4H-SiC in P63mc, vanadium (V, which isn't a vacancy) on Si's site next to a vacancy of C, 4H polytype, charge -2, spin 1/2, on the hexagonal site of C and the quasi-cubic site of Si, about Cs symmetry, nucleus: C with 4 Si at 1.88 to 1.91 Å, 2.85 Å from the atom with the most spin / PBEsol on HSE06 geometries / isotropic ¹³C hyperfine coupling constant -5.61 MHz / b(¹³C) (where A∥ = a + 2b) -0.39 MHz / spin-up minus spin-down electron count in the atom's Voronoi cell -0.004 electrons